Computed values

compound; space group; system; method; remark; result
GaAlP2; P-4m2; -; PBE; -; "unit-cell edge length a 3.895 Å; c-axis length 5.502 Å"
CeZr3O8; Pm-3m; -; RPBE; -; calculated bandgap energy 2.15 eV
MgGeN2 (magnesium germanium nitride); P3m1, trigonal; (11-20) slab, d_slab = 9.7 Å; PBE+D3(BJ); -; ionization energy 4.60 eV
CoCO3 (cobalt carbonate); R-3c, rhombohedral; -; r2SCAN; not the ground state; maximum spin magnetic moment on a single atom 2.713 μ_B